Calculated properties

| formula | space group | system | theory | remark | result |
|---|---|---|---|---|---|
| rhombohedral Pb2CoTeO6 | R-3 | +2.4% axial strain in the [0001] direction | HSE06 | - | magnetic moment 0.30 μB per atom |
| Li2MgGeS4 | I-4 | - | BLYP | - | calculated smallest direct gap 2.638 eV |
| rhombohedral ZnSnSe | R3m | in the HgSnSe lattice | PBEsol | - | mean distance to the nearest neighbour 2.760 Å; mean distance from the Zn site to its 8 nearest neighbours 3.640 Å |
| ZrFe6Ge4Si2 | P6/mmm | - | PET-OMat-S (machine-learned potential) | - | bulk modulus 132 GPa |
| La2NiSb | Pnma | -1% uniaxial strain along [001] | HSE06 | - | volume 27.5 Å³ per atom |
| orthorhombic Cu2MnTiS4 | Fmm2 | in the Cu2MnZrS4 lattice | HISS | - | calculated band gap 2.47 eV |
| cubic CuIr7 | Fm-3m | under biaxial strain of -2% in the (001) plane | HISS+SOC | - | calculated band gap 0.00 eV |
| NaAg2AlBr6 | Fm-3m | - | MS-B86bl | - | calculated smallest direct gap 1.404 eV |
| monoclinic LaAu2GaO4 | C2/m | in the LaAu2AlO4 lattice | GW (G0W0@r2SCAN) | - | calculated smallest direct gap 2.269 eV |
| CoTi2S4 | C2/m | - | TPSS | - | calculated band gap 0.00 eV |
| rhombohedral CdPbF6 | R-3 | - | r²SCAN | - | volume 12.1 Å³ per atom |
| monoclinic CsRbK2Pt2Te4 | C2 | - | r²SCAN | - | volume 35.2 Å³ per atom |
| tetragonal Ge4SSe2Te | I-42m | - | PET-OMat-S (machine-learned potential) | doubtful: it relaxed to a cell whose proportions differ from the given one's by over 8%; without LO-TO splitting | highest zone-center phonon 175 cm⁻¹ |
| cubic Mn8N | Fm-3m | - | LDA | doubtful: the cell isn't fully relaxed | formation energy -0.29 eV per atom |
| Cs4IrS4 | C2/m | -1.5% uniaxial strain along [100] | revPBE0 | not the ground state | largest spin moment on one atom 1.494 μB |
| TaVCo6 | Pmm2 | - | PBEsol | - | bulk modulus 218 GPa |
| KNaCdSnS4 | I-4 | - | HSE06 | - | calculated smallest direct gap 3.105 eV; hole mass (harmonic mean over directions) 0.956 m_e |
| AsTeCl | - | ultrathin sheet | PBEsol | doubtful | ionization energy 5.39 eV |
| trigonal KNiO6I | P312 | - | HSE06+BSE | - | median energy of the optical transitions 4.787 eV |
| CsCl-type RhIn | Pm-3m | +1.5% uniaxial strain along [111] | PBEsol+SOC | - | density of states within about 0.2 eV of the Fermi level 0.630 states/eV per atom; mean Fermi velocity 3.744 10⁵ m/s |
| cubic SrCaY4O8 | F-43m | - | HSE06 | - | calculated band gap 5.52 eV |
| triclinic Rb2Sb2TeSe3 | P1 | - | PBEsol+D3(BJ) | doubtful: it includes the strain energy of another functional's geometry | formation energy -0.54 eV per atom |
| MgHg5S2Te4 | P3m1 | +1.2% biaxial strain in the (0001) plane | TM | - | calculated band gap 0.00 eV |
| Ti2MoIr2CoAl2 | P-4m2 | - | PBEsol | - | transverse speed of sound in a polycrystal 2.967 km/s; elastic Debye temperature 412.3 K |
| Nb4Mn4Ni4Tl3Ga | P-43m | - | HSE06 | not the ground state | density of states within about 0.4 eV of the Fermi level 0.569 states/eV per atom; spin polarisation near the Fermi level -59.19 %; largest spin moment on one atom 4.109 μB |
| orthorhombic ScHfZrTi5 | Amm2 | - | PBEsol | - | volume 18.7 Å³ per atom |
| trigonal Zr2SnS3Se3 | P3m1 | - | r2SCAN+rVV10 | - | formation energy -1.29 eV per atom |
| trigonal TaSnPtS6 | P3m1 | - | rev-vdW-DF2 | - | formation energy -0.69 eV per atom |
| tetragonal Y5AgIn4 | P4/mmm | - | r²SCAN | - | formation energy -0.58 eV per atom |
| Ba2Ca2Zn2AsPBi2 | Cm | - | HSE06 | - | lattice constant a 18.33 Å; lattice constant b 4.495 Å; lattice constant c 7.181 Å; density 5.666 g/cm³; mean distance to the nearest neighbour 2.877 Å; β of the conventional cell 90.20 ° |
| orthorhombic CdB2O4 | Cccm | - | r2SCAN-L | - | median energy of the optical transitions 12.15 eV |
| triclinic NiPtAg12 | P-1 | - | PBEsol | - | volume 16.0 Å³ per atom |